| crystal | space group | functional | volume [Å3/atom] |
|---|---|---|---|
| Cd3Pt4In | I4/mmm | PET-OMAD-S (machine-learned potential) | 16.8 |